DFT results

C14H24Sn2 in C2/m; rVV10 (remark: doubtful); hole effective mass (harmonic mean over directions): 2.489 mₑ
C6H12N3OP in R3m, no. 160; PBEsol+D3(BJ); hole effective mass (harmonic mean over directions): 1.903 mₑ
C18H10S4 in P-1, no. 2, pressure: 6 GPa; r2SCAN+D3(BJ); hole effective mass (harmonic mean over directions): 0.666 mₑ
Zn5In2Se8 in I-4m2; PBEsol; hole effective mass (harmonic mean over directions): 0.273 mₑ
Mo3 O12 W1 in Cm, no. 8, (001)-plane biaxial strain: +3%, cell clamped out of plane; SOGGA11 (remark: doubtful); hole effective mass (harmonic mean over directions): 2.558 mₑ
SnGe5SeTe5 in Cm, +3% uniaxial strain along [001]; r2SCAN (remark: doubtful: the cells may differ in a second way, such as a distortion that only some of them made, so their differences needn't come from the stated change); hole effective mass (harmonic mean over directions): 0.156 mₑ; energy relative to the unstrained structure: 4.810 meV per atom; uniaxial stress σ (positive in tension): -1.246 GPa
C13H11Br2N2Sb in Cm, no. 8, (001)-plane biaxial strain: +2%, cell clamped out of plane; r2SCAN (remark: doubtful); hole effective mass (harmonic mean over directions): 6.538 mₑ
S1 Se2 Te1 Zn4 in R3m, no. 160; PBEsol; hole effective mass (harmonic mean over directions): 0.225 mₑ
tetragonal LaVO4 in I41/amd, -2% uniaxial strain along [100]; SOGGA (remark: doubtful); hole effective mass (harmonic mean over directions): 1.399 mₑ
K2CO3 (potassium carbonate) in P21/m, no. 11, with the lattice vectors of Ag2CO3; PBEsol (remark: doubtful); hole effective mass (harmonic mean over directions): 2.618 mₑ
C20 Cl14 N4 in P-1, no. 2, pressure: 3 GPa; r2SCAN; hole effective mass (harmonic mean over directions): 3.153 mₑ
Rb2PdH6 in Fm-3m; LDA+SOC (remark: doubtful); hole effective mass (harmonic mean over directions): 1.939 mₑ